Computed values

Crystal & System & Theory & Remark & Result \\
\hline
gas-phase reaction B(nPr)Cl2 → BHCl2 + propene & - & CCSD(T)//PBE0-D3(BJ) & not checked against measurements & 298 K reaction enthalpy 129.3 kJ/mol \\
the gas-phase protolysis IrCl(CO)3 + HCOOH → Ir(HCOO)(CO)3 + HCl & - & r2SCAN-D4//ωB97X-D3(BJ) & the same calculation in ωB97M-V missed its lab check on transition metals' reaction enthalpies & ΔH_r(T = 298 K) 35.4 kJ/mol \\
gas-phase reaction Cu(hfac)(vtms) + HF → CuF(vtms) + Hhfac & hfac: hexafluoroacetylacetonato, vtms: vinyltrimethylsilane & r2SCAN-D4//PBE0-D3(BJ) & not checked against measurements & 298 K reaction enthalpy 92.7 kJ/mol \\
gas-phase reaction CoCl2 → CoCl + Cl & - & rev-vdW-DF2//PBE0-D3(BJ) & - & ΔH_r(T = 298 K) 403.6 kJ/mol \\
gas-phase reaction InH2(NEtMe) → InH3 + MeN=CHMe & - & ωB97M(2)//PBE0-D3(BJ) & not checked against measurements & 298 K reaction enthalpy 96.4 kJ/mol \\
protolytic elimination of H2 from RhH(CO)4 + N2H4 to form Rh(NH2NH)(CO)4 in the gas phase & - & r2SCAN-D4//ωB97X-D3(BJ) & the same calculation in ωB97M-V missed its lab check on transition metals' reaction enthalpies; a species has a lower, rearranged form & ΔH_r(T = 298 K) 78.8 kJ/mol \\
gas-phase reaction SiMe3(OEt) + NH3 → SiMe3(NH2) + EtOH & - & PBE0-D3(BJ) & not checked against measurements & 298 K reaction enthalpy 48.1 kJ/mol; ΔrS(298 K, 1 bar) 23 J/(mol K) \\
protolytic elimination of HF from AlF3 + CH3OH to form Al(CH3O)F2 in the gas phase & - & CCSD(T)//ωB97X-D3(BJ) & - & ΔH_r(T = 298 K) 42.6 kJ/mol \\
gas-phase reaction MoO2Br2 + HOSiH2OSiH2OH → MoO2(OSiH2OSiH2OH)Br + HBr & second reactant: a molecular model of a pair of neighbouring silanols; surface modeled: silica & CCSD(T)//ωB97X-D3(BJ) & not checked against measurements; the new group bends back onto the metal, which a surface may not allow & ΔH_r(T = 298 K) -9.0 kJ/mol \\
gas-phase reaction Se(nPr)2 → SeH(nPr) + propene & - & ωB97M-V//PBE0-D3(BJ) & not checked against measurements & 298 K reaction enthalpy 81.7 kJ/mol; Gibbs free energy of reaction at 298 K and 1 bar 27 kJ/mol; Gibbs free energy of reaction at 500 K and 1 bar -13 kJ/mol; Gibbs free energy of reaction at 700 K and 1 bar -52 kJ/mol \\
gas-phase reaction ZnHMe → Zn + CH4 & - & ωB97M-V//PBE0-D3(BJ) & not checked against measurements & 298 K reaction enthalpy -34.9 kJ/mol; Gibbs free energy of reaction at 298 K and 1 bar -63 kJ/mol; Gibbs free energy of reaction at 500 K and 1 bar -82 kJ/mol; Gibbs free energy of reaction at 700 K and 1 bar -100 kJ/mol \\
gas-phase reaction Al(CH3CH(CH2)CH3)3 → AlH(CH3CH(CH2)CH3)2 + CH3C(CH2)CH3 & - & r2SCAN-D4//PBE0-D3(BJ) & the same calculation in ωB97M-V missed its lab check & ΔH_r(T = 298 K) 107.5 kJ/mol \\
gas-phase reaction GeH3(OEt) → GeH2 + EtOH & - & ωB97M-V//PBE0-D3(BJ) & not checked against measurements & 298 K reaction enthalpy 164.0 kJ/mol; Gibbs free energy of reaction at 298 K and 1 bar 118 kJ/mol; Gibbs free energy of reaction at 500 K and 1 bar 85 kJ/mol; Gibbs free energy of reaction at 700 K and 1 bar 53 kJ/mol \\
the gas-phase protolysis MoOCl4 + N2H4 → MoO(NH2NH)Cl3 + HCl & - & PBE0-D3(BJ)//ωB97X-D3(BJ) & the same calculation in ωB97M-V missed its lab check on transition metals' reaction enthalpies & ΔH_r(T = 298 K) -54.4 kJ/mol \\
the gas-phase ligand exchange MoOCl4 + AlH(CH3)2 → MoH(O)Cl3 + Al(CH3)2Cl & - & r2SCAN-D4//ωB97X-D3(BJ) & not checked against measurements & ΔH_r(T = 298 K) -107.9 kJ/mol \\
the gas-phase addition WOCl4 + CH3OH → W(CH3O)(OH)Cl4 & - & r2SCAN-D4//ωB97X-D3(BJ) & not checked against measurements & ΔH_r(T = 298 K) -50.9 kJ/mol \\
gas-phase reaction AlI3 + HF → AlFI2 + HI & - & PBE0-D3(BJ) & - & 298 K reaction enthalpy -19.8 kJ/mol; ΔrS(298 K, 1 bar) 15 J/(mol K) \\
gas-phase metathesis Si(CH3)3(N(CH3)2) + Si2H6 → SiH(CH3)2(N(CH3)2) + CH3SiH2SiH3 & - & CCSD(T)//ωB97X-D3(BJ) & not checked against measurements & ΔH_r(T = 298 K) 8.7 kJ/mol \\
gas-phase ligand exchange between SiCl4 and SiH(CH3)3 to form SiHCl3 and SiCl(CH3)3 & - & ωB97M-V//ωB97X-D3(BJ) & not checked against measurements & ΔH_r(T = 298 K) -27.8 kJ/mol; free enthalpy of reaction Δ_rG at 100 °C and 1 bar -33.0 kJ/mol; free enthalpy of reaction Δ_rG at 200 °C and 1 bar -34.4 kJ/mol; free enthalpy of reaction Δ_rG at 300 °C and 1 bar -35.8 kJ/mol; free enthalpy of reaction Δ_rG at 400 °C and 1 bar -37.3 kJ/mol \\
gas-phase reaction W(NEtMe)6 → WH(NEtMe)5 + MeN=CHMe & - & r2SCAN-D4//PBE0-D3(BJ) & not checked against measurements & 298 K reaction enthalpy 118.6 kJ/mol \\
gas-phase ligand-transfer reaction between MoO2I2 and SiH3N(CH3)2 that yields MoO2(N(CH3)2)I and SiH3I & - & r2SCAN-D4//ωB97X-D3(BJ) & not checked against measurements & ΔH_r(T = 298 K) -22.1 kJ/mol \\
gas-phase reaction Al(N(CH3)2)2Cl → Al(N(CH3)2)(CH3N)Cl + CH3 & - & PBE0-D3(BJ) & not checked against measurements & ΔH_r(T = 298 K) 354.4 kJ/mol; entropy change of the reaction at 298 K and 1 bar 191 J/(mol K) \\
gas-phase reaction SiEt(NMe2)3 → SiH(NMe2)3 + C2H4 & - & ωB97M(2)//PBE0-D3(BJ) & not checked against measurements & 298 K reaction enthalpy 128.4 kJ/mol \\
gas-phase reaction Te(NEt2)2 → TeH(NEt2) + EtN=CHMe & - & PBE0-D3(BJ) & not checked against measurements & 298 K reaction enthalpy 54.1 kJ/mol; ΔrS(298 K, 1 bar) 200 J/(mol K) \\
formation of MoH(OH)Cl4 from MoOCl4 and H2 via gas-phase addition & - & r2SCAN-D4//ωB97X-D3(BJ) & not checked against measurements & ΔH_r(T = 298 K) 79.6 kJ/mol \\
gas-phase reaction NbCp(CO)4 → NbCp(CO)3 + CO & - & RPBE//PBE0-D3(BJ) & not checked against measurements; a ground state's spin is unsure & ΔH_r(T = 298 K) 179.5 kJ/mol \\
protolytic elimination of CH3CHCH2 from Ir(CH2CHCH2)(CO)3 + HCl to form IrCl(CO)3 in the gas phase & - & PW6B95-D3(BJ)//ωB97X-D3(BJ) & the same calculation in ωB97M-V missed its lab check on transition metals' reaction enthalpies & ΔH_r(T = 298 K) -65.7 kJ/mol \\
gas-phase reaction MoOCl4 + Si(NH2)(OSiH3)3 → MoO(NHSi(OSiH3)3)Cl3 + HCl & second reactant: a molecular model of an amino group on oxide; surface modeled: silicon oxynitride & PBE0-D3(BJ)//ωB97X-D3(BJ) & not checked against measurements; the new group bends back onto the metal, which a surface may not allow & ΔH_r(T = 298 K) -18.2 kJ/mol \\
gas-phase reaction Co(EtCp)2 → Co + [CH3][CH2][C]1[CH][CH][CH]([CH]2[CH][CH][CH][C]2[CH2][CH3])[CH]1 & - & rev-vdW-DF2//PBE0-D3(BJ) & not checked against measurements; a ground state's spin is unsure & ΔH_r(T = 298 K) 502.7 kJ/mol \\
gas-phase reaction SnMe3(NEt2) → SnHMe3 + EtN=CHMe & - & ωB97M-V//PBE0-D3(BJ) & not checked against measurements & 298 K reaction enthalpy 72.2 kJ/mol; Gibbs free energy of reaction at 298 K and 1 bar 20 kJ/mol; Gibbs free energy of reaction at 500 K and 1 bar -18 kJ/mol; Gibbs free energy of reaction at 700 K and 1 bar -56 kJ/mol \\
the gas-phase reaction RuF3 + SiH4 → RuHF2 + SiH3F & - & PBE0-D3(BJ) & not checked against measurements & 298 K reaction enthalpy -153.9 kJ/mol; ΔrS(298 K, 1 bar) 8 J/(mol K) \\
gas-phase reaction TeCl2 + NH3 → TeCl(NH2) + HCl & - & ωB97M-V//PBE0-D3(BJ) & not checked against measurements & 298 K reaction enthalpy 31.2 kJ/mol; Gibbs free energy of reaction at 298 K and 1 bar 32 kJ/mol; Gibbs free energy of reaction at 500 K and 1 bar 33 kJ/mol; Gibbs free energy of reaction at 700 K and 1 bar 32 kJ/mol \\